DFT results

PaTiI6 [P-31m] by r2SCAN+U+rVV10 => highest phonon frequency 206 cm-1, highest longitudinal phonon frequency at gamma 204 cm-1, mean phonon frequency 91 cm-1, Debye temperature of the mean phonon frequency 175 K, widest phonon gap 11 cm-1, zero point energy 17.0 meV/atom
inverse perovskite AlCSc₃ by r²SCAN (remark: may be too low, without LO-TO splitting) => highest phonon frequency 582 cm-1
Al₃Er₃Ge₂Ni [P6̄2m] by r²SCAN => highest phonon frequency 349 cm-1, mean phonon frequency 174 cm-1, Debye temperature of the mean phonon frequency 334 K, widest phonon gap 54 cm-1, zero point energy 32.4 meV/atom, isochoric specific heat at 298 K 0.267 J/(g K)
MnPZr [Pnma] by r²SCAN => highest phonon frequency 391 cm-1, mean phonon frequency 241 cm-1, Debye temperature of the mean phonon frequency 463 K, widest phonon gap 36 cm-1, zero point energy 44.9 meV/atom, isochoric specific heat at 298 K 0.374 J/(g K)
ABW-type LiZnPO₄·H₂O by r²SCAN => highest phonon frequency 3663 cm-1, highest longitudinal phonon frequency at gamma 3663 cm-1, mean phonon frequency 703 cm-1, Debye temperature of the mean phonon frequency 1348 K, widest phonon gap 1914 cm-1, zero point energy 130.7 meV/atom
O₂ScSeY [P2₁/m] by r²SCAN => highest phonon frequency 644 cm-1, highest longitudinal phonon frequency at gamma 619 cm-1, mean phonon frequency 292 cm-1, Debye temperature of the mean phonon frequency 560 K, widest phonon gap 0 cm-1, zero point energy 54.3 meV/atom
AlInMgTe₄ [I4̄] by r2SCAN+rVV10 => highest phonon frequency 341 cm-1, highest longitudinal phonon frequency at gamma 341 cm-1, mean phonon frequency 145 cm-1, Debye temperature of the mean phonon frequency 279 K, widest phonon gap 64 cm-1, zero point energy 27.0 meV/atom
In₂MgTi [P4/mmm] by r²SCAN => highest phonon frequency 255 cm-1, mean phonon frequency 155 cm-1, Debye temperature of the mean phonon frequency 297 K, widest phonon gap 0 cm-1, zero point energy 28.8 meV/atom, isochoric specific heat at 298 K 0.314 J/(g K)